{"compound": "amorphous SiO2 with 4.1×10¹⁴ OH/cm²", "system": "reaction [C2H3O2]* + Hf(NEtMe)4 → NEtMe* + [C2H3O2]Hf(NEtMe)3 (Hf(NEtMe)4 = tetrakis(ethylmethylamido)hafnium) at a full inhibitor layer of acetic acid (bound by AcOH + OH* → C2H3O2* + H2O; 3.4 per nm²), less one molecule per cell,, in-plane cell area 1.45 nm², pressure of the gas 10 Pa", "method": "transition-state theory on optB88-vdW//r2SCAN+rVV10", "remark": "not checked against measurements; from a constrained structure, not a true saddle; one patch of a glass that a learned potential made; the slab has a lower form; with estimated vibrations", "log10 of the net rate per site in s⁻¹ at 150 °C, for this reaction in the absence of competing ones": -1.6, "log10 of the net rate per site in s⁻¹ at 250 °C, for this reaction in the absence of competing ones": -2.8, "log10 of the net rate per site in s⁻¹ at 350 °C, for this reaction in the absence of competing ones": -3.6}